[DFT-r2SCAN] monoclinic Ba2Pd6PtSb (C2/m): real permittivity ε′ at 633 nm = -0.19, ε2 at 633 nm = 20
[DFT-r2SCAN] orthorhombic Mg3Rh2Cu3 (Pmmm): real permittivity ε′ at 633 nm = -7.1, ε2 at 633 nm = 17
[DFT-r2SCAN] tetragonal Zr5Zn4Ga (P4/mmm): real permittivity ε′ at 633 nm = 6.5, ε2 at 633 nm = 27
[DFT-r2SCAN] tetragonal Mg3Au2In (P4/mmm): real permittivity ε′ at 633 nm = -28, ε2 at 633 nm = 9.1
[DFT-r2SCAN] tetragonal Sr4Au2N (I4/mmm): real permittivity ε′ at 633 nm = -0.12, ε2 at 633 nm = 5.8
[DFT-r2SCAN] tetragonal Mg5Pt4Ge (P4/mmm): real permittivity ε′ at 633 nm = -19, ε2 at 633 nm = 15
[DFT-r2SCAN] Ca3Rh2Au (P4/mmm): real permittivity ε′ at 633 nm = -8.4, ε2 at 633 nm = 12
[DFT-r2SCAN] orthorhombic Sr3Pd2Au9 (Immm): real permittivity ε′ at 633 nm = -2.5, ε2 at 633 nm = 12
[DFT-r2SCAN] filled skutterudite SrRu4P12: real permittivity ε′ at 633 nm = 14, ε2 at 633 nm = 4.1
[DFT-r2SCAN] monoclinic Ca8CuSn2 (C2/m): real permittivity ε′ at 633 nm = -0.46, ε2 at 633 nm = 14
[DFT-r2SCAN] monoclinic AgAuSn4 (P2/m): real permittivity ε′ at 633 nm = -24, ε2 at 633 nm = 15
[DFT-r2SCAN] orthorhombic HfZrNi (Fmmm): real permittivity ε′ at 633 nm = -8.7, ε2 at 633 nm = 23
[DFT-r2SCAN] orthorhombic Y3Ni2Cu9 (Immm): real permittivity ε′ at 633 nm = -9.1, ε2 at 633 nm = 17
[DFT-r2SCAN] hexagonal MgNb3S6 (P6_322): real permittivity ε′ at 633 nm = 15, ε2 at 633 nm = 2.3
[DFT-r2SCAN] tetragonal NbNiIr2 (P4/mmm): real permittivity ε′ at 633 nm = 16, ε2 at 633 nm = 47
[DFT-r2SCAN] tetragonal YCu4Zn8 (I4/mmm): real permittivity ε′ at 633 nm = -13, ε2 at 633 nm = 15
[DFT-r2SCAN] tetragonal Sr2In4Ga3Al (P-4m2): real permittivity ε′ at 633 nm = 2.4, ε2 at 633 nm = 31
[DFT-r2SCAN] Ni3Zn2In (P4/mmm): real permittivity ε′ at 633 nm = -6.6, ε2 at 633 nm = 11
[DFT-r2SCAN] tetragonal Sc5ZrRu4 (P4/mmm): real permittivity ε′ at 633 nm = 3.4, ε2 at 633 nm = 13
[r2SCAN+rVV10] Ba2CuAs3 (Fmmm): real permittivity ε′ at 633 nm = 5.9, ε2 at 633 nm = 12
[DFT-r2SCAN] tetragonal Ca2Ir3ZnGa4 (P-4m2): real permittivity ε′ at 633 nm = -10, ε2 at 633 nm = 16
[DFT-r2SCAN] orthorhombic Sc6Pd5Al (Cmmm): real permittivity ε′ at 633 nm = -4.0, ε2 at 633 nm = 8.2
[DFT-r2SCAN] tetragonal Pt4Cd3Al (P4/mmm): real permittivity ε′ at 633 nm = -6.4, ε2 at 633 nm = 14
[r2SCAN+rVV10] cubic Ga4Bi3As (P-43m): real permittivity ε′ at 633 nm = 11, ε2 at 633 nm = 12